Calculated properties

crystal & space group & theory & remark & result \\
\hline
CuIn2 intermetallic & P4/nmm, #129 & r²SCAN+SOC & doubtful & average DOS within approximately ±0.2 eV of the Fermi level 0.356 states/eV per atom \\
CaMg2Zn3 intermetallic & P4/mmm, #123 & r2SCAN meta-GGA & - & a 3.350 Å; c 10.38 Å; density 4.060 g/cm3; avg. NN distance rNN 2.882 Å; average distance d_avg from Mg to the 14 nearest atoms 3.069 Å \\